Calculated properties

We ran HSE06 on Pb on In's site in ZnInGaO4 [R3m] (ordered model, charge +1) and found that its minimum principal value of the onsite force-constant tensor Φii of the lead atom is 14.0 eV/Å², its on-site force constant of Pb along the intermediate principal axis is 26.0 eV/Å² and its largest eigenvalue of the on-site force-constant matrix of Pb is 26.0 eV/Å².